Computed values

1. Q³ α-cristobalite SiO2(101) surface (4.9 SiOH nm⁻²), band of the rock of CH3 bonded to Si (the higher in wavenumber of 2 such; 2 modes per cell) at the reacting site after the step O-H* + SiMe3(NEt2) → O-SiMe2(NEt2)* + CH4, 1.6 nm² cell: GGA-PBEsol (remark: not checked against measurements; the product may have lower forms) infrared intensity (per cell, field normal to the surface) 26 km/mol